| Formula | Symmetry | Functional | E_form [eV per atom] |
|---|---|---|---|
| I2Pd2Se | No. 141 | r²SCAN | -0.30 |